Calculated properties

According to HSE06, O-vacancy defect near the interface of an amorphous HfO₂ film on amorphous InGa₃Zn₂O₈ (0.1 Å into the amorphous HfO2 from interface 2, at a site bonded to 2 Hf + 1 In + 1 Zn, Fermi level at the VBM of amorphous InGa3Zn2O8, against O2 molecules) (remark: one site in one model; not checked against measurements) has a formation energy (charge 0) of 3.81 eV.

At the LAK on r2SCAN geometries level, an O atom (bonded to 1 In, 1 Ga and 1 Zn; 2.00 Å from the defect) at an O vacancy holding two H (charge +2; as one H on metal and a hydroxyl; the missing O was bonded to 1 In, 1 Ga and 1 Zn; nearest metals Ga at 1.6 Å, Zn at 2.0 Å, Zn at 3.0 Å, In at 3.0 Å and In at 3.6 Å) in a-InGaZnO₄ at a low density of 5.24 g/cm³ (remark: such values missed their lab check; a learned potential made the glass) shows a quadrupole coupling C_Q of ¹⁷O of 3.65 MHz.

At the r2SCAN + one-dimensional multiphonon theory with HSE06 coupling level, the scandium–vacancy complex (Sc_Ga–Vac_Ga) in alpha-gallium nitride (spin magnetic moments of 2 and 1 μB in charge states -1 and -2, respectively) (remark: from an extrapolated curve; other routes probably dominate; such values missed their lab check badly, and real capture can be far faster) shows a direct multiphonon capture cross-section at 300 K (hole capture at charge -2) of 1.6e-18 cm².

At the binary-encounter-Bethe (BEB) theory on Hartree-Fock orbitals with an ωB97M-V threshold level, gaseous GaF2I (name: difluoroiodogallium) (remark: not checked against measurements) shows a total electron-impact ionization cross section at 100 eV of 8.52 Å², a total electron-impact ionization cross section at 200 eV of 7.15 Å², a total electron-impact ionization cross section at 500 eV of 4.54 Å² and a total electron-impact ionization cross section at 1000 eV of 2.88 Å².

At the HSE06 on r2SCAN geometries level, a Ga atom (with a share of the trapped electrons; neighbours O at 1.87, 1.90 and 1.91 Å; nearest metal Ga at 2.49 Å; 4.19 Å from the defect) at interstitial H (charge -1; as a hydroxyl; nearest metals Zn at 2.3 Å, Ga at 2.4 Å, Ga at 2.4 Å, In at 2.8 Å and In at 3.2 Å) in non-crystalline In–Ga–Zn oxide with [In]:[Ga]:[Zn] = 1:3:2 (remark: such values missed their lab check; a learned potential made the glass; metals trap two of the electrons, and in HSE06 such forms are almost never as stable as charge +1; includes a lasting rearrangement of the glass) shows a quadrupole coupling C_Q of ⁷¹Ga of -21.5 MHz and a field-gradient asymmetry η of 0.50.

According to r2SCAN+rVV10, a freestanding Hf₀.₅Zr₀.₅O₂ membrane with (111) faces and 5 cation layers, derived from the monoclinic P21/c polymorph (cations ordered in alternating Hf and Zr planes, 3 HCl per surface, in-plane cell area 49 Å²) (remark: not checked against measurements; sensitive to the arrangement of H) has a magnitude of the difference between its faces' vacuum levels of 0.85 eV and a change in ionisation energy from the bare film (from the bulk band edge, mean of both faces) of 1.39 eV.

At the ωB97M-V//r2SCAN+rVV10 with a CCSD(T) cluster correction level, the reaction Cl* + H* → HCl(g) (recombinative desorption; both atoms leave one Si atom) with both atoms from the first of two neighbouring top atoms that aren't dimerised (SiH-Cl and SiH-H) on Si(001)-2×1:H (otherwise fully H-covered) at +1.5% in-plane strain (cell cross-section 2.44 nm² parallel to the surface) (remark: r2SCAN+rVV10 missed its lab check on barriers) shows an activation barrier of 2.99 eV and a reverse barrier (from the adsorbed products) of 0.56 eV.

According to r2SCAN+rVV10 with PBEsol's Born charges and ε∞, a superlattice of alternating (001) layers of perovskite SrTiO₃ and CaZrO₃ (1 and 1 cation planes in turn, stress-free, space group Pc, pseudocubic axes a ≤ b, single domain at 0 K and fixed strain) (remark: this method missed its lab check; the cell is polar, so this may be a frozen ferroelectric's response; omits the quantum motion that keeps real SrTiO3 non-polar) has a permittivity between fields of ±1 MV/cm (normal to the layers) of 65.9, a polarization induced by 1 MV/cm (normal to the layers, in the stiffer sense) of 5.29 μC/cm², an energy density stored at 1 MV/cm (normal to the layers, in the stiffer sense) of 2.54 J/cm³, a polarization induced by 1 MV/cm (normal to the layers, in the softer sense) of 6.21 μC/cm² and an energy density stored at 1 MV/cm (normal to the layers, in the softer sense) of 3.18 J/cm³.

According to r2SCAN+rVV10, the reaction HCl(g) → HCl(surface, split or whole) on hydroxyl-covered β-Ga₂O₃(010) (terminal OH: 5.8/nm², bridging OH: 5.8/nm²) after an uptake of 0.7 HCl/nm² (simulation cell with a 1.37 nm² cross-section parallel to the surface) (remark: not checked against measurements) has a mean reaction energy (from zero up to this coverage) of -1.64 eV.

According to rev-vdW-DF2, Ru(C2H4)Cp(CO)2 adsorbed on Ru(10-15) (remark: this method missed its lab check; some starts fell apart, so it may be short-lived) has a formation energy (against Ru(s), CH4(g), H2O(g) and H2(g)) of 6.82 eV.

According to r2SCAN+rVV10, the reaction Ru(dmbd)(CO)3 → C9H9O3Ru* + H* (by C-H scission; Ru(dmbd)(CO)3 = tricarbonyl(2,3-dimethylbutadiene)ruthenium) on a-WO₃ surface (4.1 OH nm⁻²) representing the native oxide of tungsten (cell footprint 1.46 nm²) (remark: one patch of a glass that a learned potential made) has a H-O distance at the transition state (a bond that the reaction forms) of 1.27 Å, a C-W distance at the transition state (a bond that the reaction forms) of 2.19 Å, a C-H distance at the transition state (a bond that the reaction breaks) of 1.37 Å and a lower bound on the transition state's imaginary frequency of 1208 cm-1.

According to r2SCAN+rVV10, a full inhibitor layer of (dimethylamino)trimethylsilane (bound by SiMe3(NMe2) → SiC5H14N* + ½ H2) on bare Cu(111) (1.48 nm² cell, 2.7 molecules per nm²) (remark: the full layer is unfavourable at 200 °C and 100 Pa; the full layer's count is a toss-up; this layer may not form) has a work function of 3.09 eV.

According to r2SCAN, the antimony–vacancy complex (Sb_Si–Vac_Ge) in zinc blende SiGe (atomically ordered alloy, net magnetization 1 μB/cell (q = 0), 0 μB/cell (q = -1)) (remark: the same atoms are lower as another defect; may be a broken-symmetry spin state; it has rearranged away from the named sites; a lower electronic state was found; such values missed their lab check) has a relaxation energy (charge -1, from the geometry of charge 0) of 0.03 eV.

At the r2SCAN-D4//PBE0-D3(BJ) level, the gas-phase reaction SbCl2(hmds) → SbCl2 + hmds (hmds: bis(trimethylsilyl)amido) (remark: not checked against measurements) shows a bond dissociation enthalpy at 298 K of 282.1 kJ/mol.

According to harmonic transition-state theory on RPBE//rev-vdW-DF2, the reaction Mo(cyclo[C(CH2CH2)CHCHCHCH])(EtCp)* → Mo(EtCp)* + cyclo[C(CH2CH2)CHCHCHCH]* on Mo(110) has a log10 of the forward rate constant in s⁻¹ (200 °C) of 12.1, a log10 of the forward rate constant in s⁻¹ (300 °C) of 12.4, a log10 of the forward rate constant in s⁻¹ (400 °C) of 12.6 and a log10 of the backward rate constant in s⁻¹ (300 °C, per site at unit coverages) of 11.9.

At the optB88-vdW//r2SCAN+rVV10 level, the reaction O-H* + HfI4 → O-HfI3* + HI at a full inhibitor layer of acetylacetone (enol) (bound by Hacac + OH* → C5H7O2* + H2O; 3.3 per nm²), less one molecule per cell, on amorphous HfO₂ with 6.7 OH/nm² (cell footprint 1.19 nm²) (remark: not checked against measurements; one patch of a glass that a learned potential made; the separated products may be too high) shows a reaction energy (from the separated reactants to the separated products) of -1.20 eV.

According to PBEsol, Pca2₁ ZrO₂ with Sc on 6.25% and Ta on 6.25% of the cation sites (cell and ions relaxed to zero stress, single Zr₂₈Sc₂Ta₂O₆₄ SQS cell) (remark: not checked against measurements) has a theoretical band gap (counting any defect levels) of 3.65 eV.

According to rev-vdW-DF2, SiH₃Cl adsorbed on the W (110) facet (remark: some starts fell apart, so it may be short-lived) has a zero-point energy change on adsorption of -0.05 eV, a net Bader charge on the adsorbate of -0.71 e, a work function change on adsorption (one adsorbate per 1.14 nm²) of 0.07 eV and a highest harmonic wavenumber of the adsorbate of 1625 cm-1.

At the harmonic transition-state theory on r2SCAN+rVV10//rev-vdW-DF2 level, cleavage of hydrogen from surface-bound SiHN(CH₃)₂, with SiN(CH₃)₂ and H both staying adsorbed, on tetragonal WSi₂(112) terminated by silicon (remark: the same calculation in rev-vdW-DF2 missed its lab check on barriers; the surface itself rearranges; the barrier may be too low, as DFT didn't follow the whole path) shows a log10 of the forward rate constant in s⁻¹ (200 °C) of 3.4, a log10 of the forward rate constant in s⁻¹ (300 °C) of 5.3 and a log10 of the forward rate constant in s⁻¹ (400 °C) of 6.6.

According to PBE0-D3(BJ), the gas-phase reaction CH2I2 → CHI2 + H has a C-H distance to the leaving ligand in the reactant of 1.083 Å, a total Wiberg-Mayer bond order to the leaving ligand of 0.93, a relaxed force constant of the bond that breaks of 557 N/m, a Bader charge on the leaving ligand in the reactant of 0.09 e and an electronic dissociation energy to unrelaxed fragments of 438 kJ/mol.

According to transition-state theory on ωB97M-V//PBE0-D3(BJ), the gas-phase reaction GeMe3(NiPr2) → GeMe3(NHiPr) + propene (remark: not checked against measurements) has a log10 of the high-pressure rate constant in s⁻¹ (200 °C) of -16.1, a log10 of the high-pressure rate constant in s⁻¹ (300 °C) of -11.0 and a log10 of the high-pressure rate constant in s⁻¹ (400 °C) of -7.4.

At the r2SCAN level, the twin lamella three spacings thick on (111) in GaAs (gallium arsenide) (F-43m) (both interfaces combined) shows an expansion normal to the fault of 0.03 Å and a step in an electron's potential energy across the fault (going towards the cation face) of -0.002 eV.

According to PBEsol (partly with r2SCAN force constants) + T-matrix and Boltzmann transport, an yttrium-for-boron substitution in c-boron nitride (charge state 0, 1×10²⁰ defects per cm³) (remark: the same calculation in r2SCAN missed its lab check; from a small supercell, whose images affect the defect strongly) has a mean phonon-defect scattering rate from the mass change alone (3 THz) of 1.3 ns⁻¹, a mean phonon-defect scattering rate from the mass change alone (4 THz) of 5.5 ns⁻¹, a mean phonon-defect scattering rate from the mass change alone (6 THz) of 110 ns⁻¹, a mean phonon-defect scattering rate from the mass change alone (8 THz) of 550 ns⁻¹, a mean phonon-defect scattering rate from the mass change alone (12 THz) of 79 ns⁻¹ and a mean phonon-defect scattering rate from the mass change alone (16 THz) of 64 ns⁻¹.

At the r2SCAN level, Co at the Cu(111)/TiN(111) coincidence interface with Ti-terminated TiN (one solute atom per 0.66 nm², with TiN strained -2.4% and -2.4% to fit a 4:3 surface-cell match at 30° rotation) (remark: not checked against measurements; an idealized interface, with no sites tried inside the TiN; the conductor would break within itself first) shows a free-surface segregation energy from a substitutional site in bulk Cu (negative if bound) (solute on the TiN fracture surface) of 0.25 eV.